We ran PBE on Sc2InGaO6 (space group R3) and found that its energy of mixing from ScInO3 and ScGaO3 in the R-3 structure is 7.499 meV/atom.